amorphous Co-B-Hf-Cr alloy (15 at.% B, 14 at.% Hf and 6 at.% Cr, balance Co) | DFT (r2SCAN) (remark: a learned potential made the glass) | gravimetric density: 9.799 g/cm3 | mean coordination number ⟨r⟩: 12.1 | mean bond length: 2.530 Å | formation energy: -0.0609 eV atom⁻¹
amorphous silicon magnesium yttrium lanthanum oxide (Mg/(Si+Mg+Y+La) = 0.25, Y/(Si+Mg+Y+La) = 0.24, La/(Si+Mg+Y+La) = 0.15) | a learned potential | specific mass: 4.049 g/cm3 | number density: 74.84 atoms/nm³ | mean coordination of the cations: 5.384
a-AlHfSiON (16.3 at.% Al, 14.7 at.% Hf, 9.8 at.% Si, 30.8 at.% O and 28.4 at.% N) | r2SCAN+rVV10 (remark: a learned potential made the glass) | gravimetric density: 6.006 g/cm3 | Young's modulus E: 172 GPa | average cation coordination: 4.86 | mean bond length: 1.950 Å | formation energy: -2.35 eV atom⁻¹
amorphous Hf77La15Zr8 oxide | r2SCAN+rVV10 (remark: a learned potential made the glass) | gravimetric density: 8.496 g/cm3 | Young's modulus E: 130 GPa | average cation coordination: 6.49 | mean bond length: 2.175 Å | formation energy: -3.75 eV atom⁻¹
amorphous Ge47Se38Te15 | r2SCAN+rVV10 (remark: a learned potential made the glass) | gravimetric density: 4.900 g/cm3 | Young's modulus E: 26.1 GPa | mean coordination number ⟨r⟩: 2.91 | mean bond length: 2.527 Å | formation energy: -0.0795 eV atom⁻¹
amorphous In38Sn24Al21Hf17 oxide | r2SCAN+rVV10 (remark: a learned potential made the glass) | gravimetric density: 6.612 g/cm3 | Young's modulus E: 129 GPa | average cation coordination: 5.64 | mean bond length: 2.065 Å | formation energy: -2.41 eV atom⁻¹
amorphous germanium zirconium bismuth oxide (Zr/(Ge+Zr+Bi) = 0.3, Bi/(Ge+Zr+Bi) = 0.07) | r2SCAN+rVV10 (remark: a learned potential made the glass) | gravimetric density: 4.759 g/cm3 | Young's modulus E: 77.2 GPa | average cation coordination: 4.92 | mean bond length: 1.943 Å | formation energy: -2.27 eV atom⁻¹
a-Te-Sb-In (28 at.% Sb and 12 at.% In, balance Te) | r2SCAN+rVV10 (remark: a learned potential made the glass) | gravimetric density: 5.839 g/cm3 | Young's modulus E: 21.8 GPa | mean coordination number ⟨r⟩: 2.89 | mean bond length: 2.894 Å | formation energy: -0.0933 eV atom⁻¹
a-IGTO (In:Sn:Ga = 39:38:23) | r2SCAN+rVV10 (remark: a learned potential made the glass) | gravimetric density: 6.485 g/cm3 | Young's modulus E: 116 GPa | average cation coordination: 5.56 | mean bond length: 2.073 Å | formation energy: -1.82 eV atom⁻¹
amorphous Sb24As23Te53 | a learned potential | specific mass: 5.773 g/cm3 | number density: 30.48 atoms/nm³ | average coordination: 2.947
amorphous zirconium yttrium oxide (Y/(Zr+Y) = 0.44) | r2SCAN+rVV10 (remark: a learned potential made the glass) | gravimetric density: 5.406 g/cm3 | Young's modulus E: 133 GPa | average cation coordination: 6.57 | mean bond length: 2.213 Å | formation energy: -3.75 eV atom⁻¹
amorphous Ga55In40Ge5 oxide | r2SCAN+rVV10 (remark: a learned potential made the glass) | gravimetric density: 5.921 g/cm3 | Young's modulus E: 110 GPa | average cation coordination: 5.03 | mean bond length: 2.008 Å | formation energy: -1.90 eV atom⁻¹